Calculated properties

[r²SCAN+rVV10] MgHgTe2 (I-42d), (101) surface: surface energy = 0.44 J/m2